First-principles data

CrHfPt6 [P4/mmm, No. 123]; PET-OMat-S (machine-learned potential); B0: 217 GPa